DFT results

r2SCAN+rVV10 gives trigonal SiPF (space group P3m1, #156) a bandgap pressure coefficient αP of -23.1 meV/GPa, a theoretical band gap volume deformation potential of 0.48 eV, a theoretical direct band gap deformation potential ∂Eg,dir/∂ln V of -0.17 eV and a bulk modulus of elasticity of 20.8 GPa.

r²SCAN gives orthorhombic ZnCrO₄ (space group Cmcm, #63) a bandgap pressure coefficient αP of -20.9 meV/GPa, a theoretical band gap volume deformation potential of 1.56 eV, a theoretical direct band gap deformation potential ∂Eg,dir/∂ln V of 1.56 eV and a bulk modulus of elasticity of 74.3 GPa.

r2SCAN+rVV10 gives triclinic C₃H₃O₂N₄I (space group P-1, #2) a bandgap pressure coefficient αP of -278 meV/GPa, a theoretical band gap volume deformation potential of 3.60 eV, a theoretical direct band gap deformation potential ∂Eg,dir/∂ln V of 3.59 eV and a bulk modulus of elasticity of 12.9 GPa.

r²SCAN gives monoclinic SnP₇ (space group P2₁/c, #14) a bandgap pressure coefficient αP of -67.2 meV/GPa, a theoretical band gap volume deformation potential of 1.94 eV, a theoretical direct band gap deformation potential ∂Eg,dir/∂ln V of 2.66 eV and a bulk modulus of elasticity of 29.0 GPa.

r2SCAN+U predicts that orthorhombic LaTiO₃ has a bandgap pressure coefficient αP of -23.9 meV/GPa, a theoretical band gap volume deformation potential of 3.94 eV, a theoretical direct band gap deformation potential ∂Eg,dir/∂ln V of 3.17 eV, a slope of ln(magnetic moment) vs. ln(volume) of 0.43 and a bulk modulus of elasticity of 165 GPa.

r2SCAN+U gives monoclinic Cr₃(PO₄)₂ (space group P2₁/c, #14) a bandgap pressure coefficient αP of 1.1 meV/GPa, a theoretical band gap volume deformation potential of -0.11 eV, a theoretical direct band gap deformation potential ∂Eg,dir/∂ln V of -0.39 eV, a slope of ln(magnetic moment) vs. ln(volume) of 0.10 and a bulk modulus of elasticity of 103 GPa.

r²SCAN predicts that monoclinic NH₄NaLi₂(SO₄)₂ (space group C2, #5) has a bandgap pressure coefficient αP of 143 meV/GPa, a theoretical band gap volume deformation potential of -5.02 eV, a theoretical direct band gap deformation potential ∂Eg,dir/∂ln V of -4.61 eV and a bulk modulus of elasticity of 35.0 GPa.

r²SCAN predicts that Cs2Mg2W3O12 (space group P213) has a bandgap pressure coefficient αP of 19.9 meV/GPa, a theoretical band gap volume deformation potential of -0.87 eV, a theoretical direct band gap deformation potential ∂Eg,dir/∂ln V of -1.08 eV and a bulk modulus of elasticity of 43.7 GPa.

r²SCAN gives rhombohedral KPrO₂ (space group R-3m, #166) (remark: 4f levels left out) a bandgap pressure coefficient αP of -6.0 meV/GPa, a theoretical band gap volume deformation potential of 0.43 eV, a theoretical direct band gap deformation potential ∂Eg,dir/∂ln V of 1.19 eV and a bulk modulus of elasticity of 71.9 GPa.

r²SCAN gives kyanite-type Al₂GeO₅ a bandgap pressure coefficient αP of 41.2 meV/GPa, a theoretical band gap volume deformation potential of -7.23 eV, a theoretical direct band gap deformation potential ∂Eg,dir/∂ln V of -6.94 eV and a bulk modulus of elasticity of 175 GPa.

r²SCAN gives cubic In₃Al₅O₁₂ (space group Ia-3d, #230) a bandgap pressure coefficient αP of 45.0 meV/GPa, a theoretical band gap volume deformation potential of -8.30 eV, a theoretical direct band gap deformation potential ∂Eg,dir/∂ln V of -8.48 eV and a bulk modulus of elasticity of 184 GPa.

r2SCAN+U gives K2NiF4 (space group I4/mmm) a bandgap pressure coefficient αP of 26.2 meV/GPa, a theoretical band gap volume deformation potential of -1.44 eV, a theoretical direct band gap deformation potential ∂Eg,dir/∂ln V of -1.47 eV, a slope of ln(magnetic moment) vs. ln(volume) of 0.02 and a bulk modulus of elasticity of 54.9 GPa. When K2NiF4 (I4/mmm) is measured, the bulk modulus is 56.3 GPa (powder, 298 K, high-pressure XRD).

r²SCAN gives Mg2BN2Cl (space group Pbca) a bandgap pressure coefficient αP of 61.6 meV/GPa, a theoretical band gap volume deformation potential of -4.65 eV, a theoretical direct band gap deformation potential ∂Eg,dir/∂ln V of -4.69 eV and a bulk modulus of elasticity of 75.5 GPa.

r2SCAN+rVV10 gives triclinic C₁₄H₁₃N₅OZn (space group P-1, #2) a bandgap pressure coefficient αP of -47.8 meV/GPa, a theoretical band gap volume deformation potential of 0.68 eV, a theoretical direct band gap deformation potential ∂Eg,dir/∂ln V of 0.78 eV and a bulk modulus of elasticity of 14.2 GPa.

r²SCAN predicts that Ho3(SeO3)4F (space group P63mc) (remark: 4f levels left out) has a bandgap pressure coefficient αP of -39.4 meV/GPa, a theoretical band gap volume deformation potential of 2.31 eV, a theoretical direct band gap deformation potential ∂Eg,dir/∂ln V of 2.27 eV and a bulk modulus of elasticity of 58.6 GPa.

r²SCAN predicts that rhombohedral Ba₂MgB₆O₁₂ (space group R-3, #148) has a bandgap pressure coefficient αP of 98.5 meV/GPa, a theoretical band gap volume deformation potential of -6.12 eV and a bulk modulus of elasticity of 62.1 GPa.